When W(C$_2$H$_4$)(CO)$_5$(g) dissociating to W(C$_2$H$_4$)(CO)$_4$(g) and CO(g) is calculated with PBE0-D3(BJ)//ωB97X-D3(BJ) (remark: not checked against measurements), the BDE(0 K) is 1.68 eV.
When interstitial H complexed with a Zn vacancy (H$_{i}$–V$_{Zn}$) in zincite (OZn) (charge +1, spin 1, about Cs symmetry, nucleus: H with 1 O at 0.98 Å, part of the defect, 2.81 Å from the atom with the most spin) is calculated with HSE06 hybrid DFT, the ¹H A-tensor principal component of least magnitude is 0.46 MHz, the ¹H principal hyperfine coupling constant (intermediate in magnitude) is 2.64 MHz and the largest-magnitude principal value of the ¹H hyperfine tensor is -2.81 MHz.
When the reaction SiF2CH3* → CH3* + SiF2* on Si-terminated PtSi(011) (axes b < a < c) is calculated with harmonic transition-state theory on RPBE//rev-vdW-DF2, the log10 of the forward rate constant in s⁻¹ at 200 °C is -3.4, the log10 of the forward rate constant in s⁻¹ at 300 °C is -0.7, the log10 of the forward rate constant in s⁻¹ at 400 °C is 1.3 and the log10 of the backward rate constant in site⁻¹ s⁻¹ at 300 °C and unit coverages is -1.6.
When SiF* → F* + Si* on the Si-terminated (10$\bar{1}$2) surface of TaSi$_2$ is calculated with harmonic transition-state theory on RPBE//rev-vdW-DF2 (remark: the surface itself rearranges; the barrier may be too low, as DFT didn't follow the whole path; a much lower path may exist), the log10 of the forward rate constant in s⁻¹ at 200 °C is -1.2, the log10 of the forward rate constant in s⁻¹ at 300 °C is 1.3, the log10 of the forward rate constant in s⁻¹ at 400 °C is 3.1 and the log10 of the backward rate constant in site⁻¹ s⁻¹ at 300 °C and unit coverages is 2.4.